rhodium aluminide (RhAl) (space group Pm-3m), vacancy-assisted Pt migration, substitutional on the Rh site, paired with a Rh vacancy, chemical potentials limited by the elemental phases or spontaneous vacancy formation, competing compounds neglected | optB86b-vdW on r2SCAN geometries (remark: the same calculation in r2SCAN missed its lab check; an upper bound; diffusion in real samples may be far faster) | activation energy for diffusion including vacancy formation in the rhodium-rich limit 4.90 eV | activation energy for diffusion including vacancy formation in the aluminum-rich limit 3.17 eV
hafnium monocarbide (HfC) (space group Fm-3m), vacancy-assisted Rh migration, substitutional on the C site, paired with a C vacancy, chemical potentials limited by the elemental phases or spontaneous vacancy formation, competing compounds neglected | optB86b-vdW on r2SCAN geometries (remark: the same calculation in r2SCAN missed its lab check; diffusion in real samples may be far faster) | activation energy for diffusion including vacancy formation in the hafnium-rich limit 2.87 eV | activation energy for diffusion including vacancy formation in the carbon-rich limit 4.28 eV